Q: What does binary-encounter-Bethe (BEB) theory on Hartree-Fock orbitals with an ωB97M-V threshold give for gaseous SiH (name: silylidyne radical) (remark: not checked against measurements)?
A: The electron energy at the peak of the ionisation cross section is 46 eV.

Task: estimate the harmonic transition-state theory on r²SCAN+rVV10//rev-vdW-DF2 result for the reaction BC* → B* + C* on Si-terminated C54-TiSi2(111) (remark: the same calculation in rev-vdW-DF2 missed its lab check on barriers; the surface itself rearranges; the saddle has no imaginary mode on a rigid slab).
Answer: log10 of the site-normalized backward rate constant in s⁻¹ at unit coverages, 300 °C 2.8

Task: estimate the ωB97X-D3(BJ) result for the transition state for the protolysis reaction Al(CH3)3 + HN(CH3)2 → Al(N(CH3)2)(CH3)2 + CH4 in the gas phase (on the singlet potential energy surface).
Answer: forming H–C bond length 1.41 Å and H–C Mayer bond order (forming bond) 0.48

Q: What does RPBE on r²SCAN+rVV10 geometries give for a shorted capacitor of polar (Pca21) Hf0.5Zr0.5O2 (001) between Mo(110) electrodes (8 cation planes thick, ordered alloy, bcc Mo strained to fit the film, abrupt single-domain model, polarization counted from cubic fluorite, with Al in place of all the outermost cations and 1/2 O removed for each outermost cation at its top interface, polarized toward the top interface) (remark: the same calculation in HSE06 missed its lab check)?
A: The electron barrier height for polarization directed away from the interface is 1.37 eV, the conduction-band offset from the electrode Fermi level (P toward the interface) is 0.85 eV, the hole barrier height for polarization directed away from the interface is 2.76 eV and the depth of the valence-band maximum below the electrode Fermi level (P toward the interface) is 3.28 eV.

Q: What does LAK on r²SCAN geometries give for an In atom (bonded to 5 O at 2.07 to 2.18 Å) in glassy InGaZnO4 (quenched sample no. 7, free of defects) (remark: such values missed their lab check, which had only other elements; a learned potential made the glass)?
A: The nuclear quadrupole interaction constant C_Q(¹¹⁵In) is 167 MHz.

Task: estimate the HSE06 hybrid DFT result for a Mg_Ga-V_Ga pair in gallium(III) nitride (charge -1, spin 3/2, about C1 symmetry, nucleus: N with 3 Ga at 1.93 Å, 3.51 Å from the atom with the most spin).
Answer: ¹⁴N HFC principal value A_ii (lowest in magnitude) -0.03 MHz, principal component of A(¹⁴N) with the second-largest magnitude -0.07 MHz, largest-magnitude principal component of the nitrogen-14 hyperfine interaction 36.6 MHz and core-polarization contribution to the ¹⁴N isotropic hyperfine coupling constant -12.5 MHz

Task: estimate the HSE06 hybrid DFT result for Ge on Si's site near the interface of amorphous SiO2 on amorphous InGaZnO4 (model 2) (2.5 Å deep in a-SiO2, measured from interface 1) (remark: one site in one model; shallow levels aren't counted).
Answer: equilibrium charge state over the entire bandgap of amorphous InGaZnO4 0.00 e

Q: What does r²SCAN with semicore states give for a Zn atom (bonded to 3 O at 1.87 to 1.93 Å) in a-In–Ga–Zn–O with cation ratio In:Ga:Zn = 2:1:3 (quenched sample no. 1, free of defects) (remark: such values missed their lab check; a learned potential made the glass)?
A: The ⁶⁷Zn C_Q is 56.1 MHz.

Q: What does r2SCAN meta-GGA give for near-interface oxygen vacancy in a-HfO2/a-InGaZnO4 (a-HfO2 side, 0.0 Å from interface 1, local coordination 2 Hf + 1 In + 1 Zn) (remark: one site in one model; one charge is only metastable; includes a wider rearrangement of the stack; not converged with the cell's size; a lower structure may be missing; the same calculation in HSE06 missed its lab check)?
A: The (+2/+1) charge transition level above the VBM of amorphous InGaZnO4 is 4.11 eV and the (+2/0) charge transition level above the VBM of amorphous InGaZnO4 is 2.54 eV.

Task: estimate the r²SCAN+rVV10 result for a nonpolar o-phase (Pbcn) Hf0.5Zr0.5O2 (100) film with 6 layers of metal ions and vacuum on both sides (indexed with a = 4.9 Å, b = 5.7 Å, c = 5.2 Å, alternating Hf/Zr layers, coverage of 1 H2O per 30 Å² surface cell on each side) (remark: not checked against measurements; sensitive to the arrangement of H).
Answer: absolute electrostatic potential energy difference between the vacuum regions on either side of the slab 0.02 eV and IP − IP_bare (each from the bulk valence band edge and averaged over both faces) -0.76 eV

Task: estimate the r²SCAN-D4//PBE0-D3(BJ) result for the gas-phase reaction AlCl(OiPr)2 → Al(OiPr)2 + Cl (remark: not checked against measurements).
Answer: ΔH_diss(298 K) of the bond 491.0 kJ/mol

Task: estimate the HSE06 hybrid DFT result for the point defect V_Zn in zinc(II) oxide (charge 0, spin 1, about Cs symmetry, nucleus: O with 3 Zn at 2.00 to 2.01 Å, with the most spin, mean of 2 alike).
Answer: p-orbital spin population in the atom's PAW sphere 0.675 electrons

Q: What does PBEsol on HSE06 geometries give for the point defect Fe_i in monoclinic hafnia [P2_1/c] (charge +2, spin 2, about Ci symmetry, nucleus: O with 4 Hf at 2.17 to 2.28 Å, 2.57 Å from the atom with the most spin, mean of 2 alike)?
A: The isotropic hyperfine interaction with the oxygen-17 nucleus is -4.59 MHz, the anisotropic ¹⁷O hyperfine coupling constant b (A∥ = a + 2b) is -1.82 MHz and the local spin population from Voronoi analysis is 0.037 electrons.

Task: estimate the a collision-limit estimate on ωB97M-V//PBE0-D3(BJ) result for the gas-phase reaction BCl3(NHMe2) → BCl3 + HNMe2 (remark: not checked against measurements).
Answer: upper-bound log10 k(p→∞) at 200 °C, with k in s⁻¹ 4.1, upper-bound log10 k(p→∞) at 300 °C, with k in s⁻¹ 6.6 and upper-bound log10 k(p→∞) at 400 °C, with k in s⁻¹ 8.4

Task: estimate the RPBE result for S substituting for Al at the coincidence interface of Al3Sc(111) with N-terminated WC-type TaN(0001) (0.87 nm² of interface per solute atom, surface cell ratio 1:4, relative rotation 0°, residual TaN strain -1.6% / -1.6%) (remark: the same calculation in r2SCAN missed its lab check; an idealized interface, with no sites tried inside the TaN; the fracture surfaces are metastable; the conductor would break within itself first).
Answer: Δ(2γ_int) per solute atom in the Rice-Wang model, solute on the Al3Sc fracture surface (negative = embrittling) -1.08 eV

Q: What does r2SCAN meta-GGA give for ZnO (wurtzite), Mg content 33.3% of cation sites ((0001) film, in-plane biaxial strain +2%, a single quasi-random Zn32Mg16O48 configuration, best (lowest) unconstrained path found for reversing P in 48 f.u.) (remark: not checked against measurements)?
A: The polarisation switching barrier is 48.4 meV per formula unit.

Q: What does r2SCAN meta-GGA give for an In atom (bonded to 6 O; 3.26 Å from the defect) at interstitial H (charge -1; as H on metal; nearest metals In at 2.0 Å, In at 2.0 Å, In at 2.7 Å, In at 3.1 Å and In at 3.2 Å) in a-In-Zn-O (cation ratio In:Zn = 5:1) (remark: such values missed their lab check, which had only other elements; a learned potential made the glass; usually not the lowest form at this charge; includes a lasting rearrangement of the glass)?
A: The nuclear quadrupole interaction constant C_Q(¹¹⁵In) is -177 MHz and the EFG asymmetry parameter η is 0.35.

Q: What does HSE06 on r²SCAN geometries give for an O atom (bonded to 3 In and 1 Zn at 2.02 to 2.23 Å) in amorphous In-Ga-Zn oxide (In:Ga:Zn = 5:1:6) (defect-free, quenched sample 1) (remark: such values missed their lab check; a learned potential made the glass)?
A: The nuclear quadrupole coupling constant C_Q of ¹⁷O is 2.31 MHz.

Task: estimate the DFT-LDA result for orthorhombic Pbca (antipolar) Hf0.5Zr0.5O2 doped with Ge at a 3.12% cation-site fraction and made O-deficient by uncompensated vacancies on 1.56% of O sites (unstressed, disorder represented by a single Zr16Hf15GeO63 quasirandom cell) (remark: not checked against measurements).
Answer: pseudocubic lattice parameter, shortest axis 4.963 Å, intermediate pseudo-cubic cell parameter 5.031 Å and longest edge of the pseudocubic cell 5.200 Å

Q: What does ωB97M-V//ωB97X-D3(BJ) give for gaseous Te(SH) (name: (sulfanyl)tellurium) (remark: not checked against measurements)?
A: The vertical ionization potential is 8.56 eV, the electron affinity at the fixed neutral geometry is 1.86 eV, the adiabatic EA is 2.00 eV and the anion vertical electron detachment energy (VEDE) is 2.03 eV.

Task: estimate the transition-state theory on rev-vdW-DF2//r²SCAN+rVV10 result for the reaction [C2H3O2]* + WCl5 → Cl* + [C2H3O2]WCl4* at a full inhibitor layer of acetic acid (bound by AcOH + OH* → C2H3O2* + H2O; 5.4 per nm²) on amorphous Al2O3 with 7.2 OH per nm² (1.11 nm² cell, gas at 10 Pa) (remark: not checked against measurements; from a constrained structure, not a true saddle; one patch of a glass that a learned potential made; the reference layer relaxed to a lower form; the slab has a lower form; with estimated vibrations).
Answer: Arrhenius activation energy at 400 °C, relative to the adsorbed state 2.27 eV, log10 of the rate constant from the adsorbed state in s⁻¹ at 400 °C -3.7 and lg(r_f / s⁻¹) per site, reverse reaction excluded, T = 400 °C -10.9

Task: estimate the PBE0-D3(BJ) result for gaseous Al(CH3CH(CH3)O)(N(CH3)2)2.
Answer: total dipole moment 0.89 D, HOMO eigenvalue -5.93 eV, calculated ε_LUMO − ε_HOMO 5.61 eV, zero-point correction 691.4 kJ/mol and standard molar entropy S°_m(298 K) 525 J/(mol K)

Task: estimate the B2GP-PLYP-D3(BJ)//ωB97X-D3(BJ) result for the gas-phase dissociative electron attachment e⁻ + SnMeF → SnMe⁻ + F (remark: not checked against measurements).
Answer: thermochemical onset at 0 K 4.22 eV

Task: estimate the HSE06 + Boltzmann transport with a constant mean free path result for L12 scandium trialuminide (r2SCAN-optimized geometry) (remark: the same calculation in r2SCAN missed its lab check).
Answer: ordinary R_H at 295 K (low-field limit, negative if electron-like) -0.301 ×10⁻¹⁰ m³/C

Q: What does rev-vdW-DF2 give for HBr adsorbed on bare RuAl(110) (coverage 1.00 per nm², intact) (remark: at best metastable, as a reacted form is lower in r2SCAN+rVV10)?
A: The shortest adsorbate–surface Br–Ru distance is 2.65 Å.

Q: What does LAK on r²SCAN geometries give for an H atom (neighbours Zn at 1.61 Å (which has 4 O), In at 2.05 Å (5 O); nearest O at 2.49 and 2.54 Å) at an O vacancy holding one H (charge -1; as H on metal; the missing O was bonded to 3 In and 1 Zn; nearest metals In at 1.9 Å, In at 2.2 Å, In at 2.2 Å, In at 2.4 Å and Zn at 2.9 Å) in a-In–Ga–Zn–O with cation ratio In:Ga:Zn = 4:2:3 (remark: such values missed their lab check, which had only other elements; a learned potential made the glass; it may ionize in a larger cell; metals trap two of the electrons, and in HSE06 such forms are almost never as stable as charge +1)?
A: The NQCC C_Q for ²H is 0.066 MHz and the EFG asymmetry parameter η is 0.11.

Q: What does LDA on PBEsol geometries give for random vacancies on the Al sublattice of Ru2Al3 [I4/mmm] (Al-site fraction 10%, overall site fraction 6.0/100)?
A: The g(E_F), electronic density of states per atom at the Fermi level is 0.51 states/(eV atom).

Task: estimate the r2SCAN meta-GGA result for an O atom (neighbours Ga at 1.83 Å (which has 4 O), Ga at 1.83 Å (3 O), Zn at 2.06 Å (5 O); 3.17 Å from the defect) at an O vacancy (charge +1; the missing O was bonded to 3 Ga; nearest metals Ga at 1.9 Å, Ga at 2.1 Å, Ga at 2.4 Å, Ga at 2.8 Å and Zn at 3.1 Å) in a-Ga-Zn-O (cation ratio Ga:Zn = 2:1) (remark: a learned potential made the glass; this form is never the stable one in HSE06).
Answer: s contribution to the local spin moment in the PAW sphere 0.005 electrons and p-orbital spin population in the atom's PAW sphere 0.048 electrons

Q: What does rev-vdW-DF2 give for the reaction CH3NH* → CH3N* + H* on Al-terminated θ-CuAl2(001)?
A: The N-H bond length in the transition state (breaking bond) is 1.56 Å, the rigid-slab imaginary frequency at the first-order saddle point, given as a positive number is 1235 cm⁻¹, the net adsorbate charge at the transition state from Bader analysis is -1.69 e and the ΔZPE‡ (forward) is -0.22 eV.

Task: estimate the B2GP-PLYP-D3(BJ)//ωB97X-D3(BJ) result for the gas-phase dissociative ionization e⁻ + Al(OMe)2 → Al(OMe) + OCH3⁺ (rearranged) + 2 e⁻ (remark: not checked against measurements).
Answer: thermochemical onset at 0 K 9.94 eV

Q: What does RPBE//r²SCAN+rVV10 give for the reaction Ga(OCH3)2* + F* + CH3OH(g) → Ga(OCH3)3* + HF(g) at a top Ga atom (originally bonded to 3 F and 2 O) on fluorinated β-Ga2O3(010) with 11.6 F/nm² (periodic surface cell, 1.37 nm² in area) (remark: not checked against measurements; a state may be metastable; the surface is metastable, as it has a lower form)?
A: The reaction energy of the ligand's uptake is 0.65 eV.

Q: What does r2SCAN meta-GGA give for an In atom (bonded to 7 O; to 6 O without the defect; 3.69 Å from the defect) at interstitial H (charge -1; as H on metal; nearest metals In at 1.9 Å, In at 1.9 Å, In at 3.0 Å, In at 3.1 Å and In at 3.4 Å) in a-In-Zn-O (cation ratio In:Zn = 2:1) (remark: such values missed their lab check, which had only other elements; a learned potential made the glass; the structure isn't a minimum in HSE06; usually not the lowest form at this charge)?
A: The nuclear quadrupole interaction constant C_Q(¹¹⁵In) is -200 MHz and the EFG asymmetry parameter η is 0.45.